| compound | symmetry | method | remark | energy of mixing from Li3TaO4 and Na3TaO4 in the C2/m structure [meV/atom] |
|---|---|---|---|---|
| Na2LiTaO4 | Cm | LDA | doubtful: the cell and its end members may not have kept one structure | 28.14 |